According to r²SCAN+rVV10, the band of the C-H stretch of CH2 bonded to C and N (the 2nd highest in wavenumber of 3 such; one mode per cell) at the reacting site after the step O-H* + SiMe3(NC4H8) → O-SiMe2(NC4H8)* + CH4 on α-cristobalite SiO2(101) with 4.9 single silanols per nm² (1.6 nm² cell) (remark: the product may have lower forms) has a mean length of the stretching bonds of 1.093 Å and a Cartesian force constant between the bond's two atoms (along the bond) of 29.9 eV/Å².